clean (100)-oriented TiN surface, reaction Mo(CO)6 → Mo(CO)5* + CO* at a full inhibitor layer of 1,2,4-triazole (bound by triazole → C2H2N3* + ½ H2; 5.6 per nm²), less one molecule per cell,, at a gas pressure of 10 Pa, in a 1.78 nm² simulation cell | transition-state theory on rev-vdW-DF2//r2SCAN+rVV10 (remark: not checked against measurements; from a constrained structure, not a true saddle; its electronic state is in doubt; with estimated vibrations) | log10 of the rate constant from the adsorbed state in s⁻¹ at 250 °C: -31.5
W(110)-(2×1)-O (0.5 ML, threefold hollow sites), reaction MoCl5 → MoCl4* + Cl* at a full inhibitor layer of (dimethylamino)trimethylsilane (bound by SiMe3(NMe2) → SiC3H9* + C2H6N*; 1.2 per nm²), at a gas pressure of 10 Pa, in a 1.70 nm² simulation cell | transition-state theory on rev-vdW-DF2//r2SCAN+rVV10 (remark: not checked against measurements; with estimated vibrations) | log10 of the one-way (forward) rate per site in s⁻¹ at 400 °C, with no reverse reaction: 4.1
model SiOCH: methylated a-SiO2, 2.8 Si-CH3 nm⁻², 1.4 OH nm⁻², reaction O-H* + AlHMe2 → O-AlMe2* + H2 (AlHMe2 = hydridodimethylaluminium) at a full inhibitor layer of (dimethylamino)trimethylsilane (bound by SiMe3(NMe2) + H* → SiC3H9* + C2H7N; 0.7 per nm²), in-plane cell area 1.45 nm² | rev-vdW-DF2//r2SCAN+rVV10 (remark: not checked against measurements; one patch of a glass that a learned potential made; the slab may have a lower form) | ΔE‡ relative to the separated reactants: 0.43 eV | activation energy from the adsorbed state: 1.19 eV | change in transition-state energy due to the inhibitor (inhibited − uninhibited, most favorable site on each): 1.07 eV | reaction energy from the separated reactants to the adsorbed products: -1.06 eV | reaction energy including product desorption, relative to the separated reactants: -0.94 eV
amorphous HfO2 with 6.7 F per nm², HfCl4 adsorbed on a full inhibitor layer of aniline (bound by aniline → aniline*; 3.3 per nm²), 1.19 nm² cell | r2SCAN+rVV10 (remark: one patch of a glass that a learned potential made; the slab has a lower form) | shortest hafnium–carbon distance, from the molecule to an inhibitor: 3.50 angstrom | precursor Hf height above the top non-hydrogen atom of the undisturbed layer: 1.2 angstrom | total Bader charge of the adsorbed molecule: -0.02 e
clean copper (111) surface, bis(ethylcyclopentadienyl)ruthenium adsorbed on a full inhibitor layer of butylsilane (bound by SiH3(nBu) → SiC4H11* + ½ H2; 6.1 per nm²), less one molecule per cell,, at a gas pressure of 10 Pa, in a 1.48 nm² simulation cell | transition-state theory on optB88-vdW//r2SCAN+rVV10 (remark: not checked against measurements; with estimated vibrations) | log10 θeq of the intact molecule at 250 °C, neglecting reactions: -4.4
clean ruthenium (0001) surface, reaction RuO4 → RuO3* + O* at a full inhibitor layer of diethyl sulfide (bound by Et2S → C2H5S* + C2H5*; 2.5 per nm²), less one molecule per cell,, in-plane cell area 1.57 nm² | r2SCAN+rVV10 (remark: not checked against measurements; the inhibitors move aside, over an unknown barrier) | reaction energy from the separated reactants to the adsorbed products: -4.94 eV